Calculated properties

α-cristobalite SiO2(101) with a surface NH2 density of 4.9 nm⁻², band of the symmetric N-H stretch of weakly hydrogen-bonded NH2 bonded to Si (2 modes per cell) at the reacting site after the step N-H* + HfCl4 → N-HfCl3* + HCl, 1.6 nm² cell by GGA-PBEsol (remark: one of several forms of this termination; the product may have lower forms) → mean length of the bonds involved in the stretch 1.028 Å